Computed values

formula  symmetry  theory  energy of exfoliation [meV/Å^2]  monolayer electron affinity [eV]
NbReO4Cl4  C2  r²SCAN+rVV10  11.5  6.55